{"formula": "amorphous SiO2 with 4.1 OH per nm²", "case": "reaction O-[C5H10F3Si]* + MoCl5 → O-MoCl4* + [C5H10F3Si]Cl at a full inhibitor layer of (dimethylamino)dimethyl(3,3,3-trifluoropropyl)silane (bound by SiMe2(C2H4CF3)(NMe2) + H* → SiC5H10F3* + C2H7N; 2.1 per nm²), 1.45 nm² cell, gas at 10 Pa", "xc": "transition-state theory on rev-vdW-DF2//r²SCAN+rVV10", "remark": "not checked against measurements; one patch of a glass that a learned potential made; the slab has a lower form; with estimated vibrations", "lg(k/s⁻¹) for the reaction starting from the adsorbed state, 400 °C": -4.3}
{"formula": "bare W(110)", "case": "reaction Ta(NMe2)5 → Ta(NMe2)4* + NMe2* (Ta(NMe2)5 = pentakis(dimethylamido)tantalum) at a full inhibitor layer of butanethiol (bound by BuSH → C4H9S* + ½ H2; 6.1 per nm²), less one molecule per cell,, 1.48 nm² cell", "xc": "r²SCAN+rVV10", "remark": "not checked against measurements; from a constrained structure, not a true saddle; the inhibitors move aside, over an unknown barrier; the reference layer relaxed to a lower form", "E_TS − E(separated reactants) [eV]": 6.94, "barrier height measured from the adsorbed state [eV]": 7.61, "shift of the transition-state energy by the inhibitor, inhibited less uninhibited surface, each at its best site [eV]": 9.49}